DFT results

tetragonal RuNi$_{5}$Nb$_{4}$Ti$_{2}$ (I4mm, tetragonal) by DFT-PBEsol (remark: doubtful: the cell and its end members may not have kept one structure) → energy relative to the composition-weighted average of TiNb$_{2}$Ru$_{3}$ and TiNb$_{2}$Ni$_{3}$ in their P4/mmm forms -0.999 meV/atom